Calculated properties

Q: What does PBEsol give for HfZr4TaNbN7 in Cm (remark: doubtful: it includes the strain energy of another functional's geometry)?
A: The energy of mixing ΔE_mix (reference states: HfZr4Nb2N7 and HfZr4Ta2N7, both in space group C2/m) is -0.528 meV per atom.